Calculated properties

Within HSE06, Rb$_{6}$TeO$_{6}$ (R-3) is found to have a computed band gap of 2.81 eV.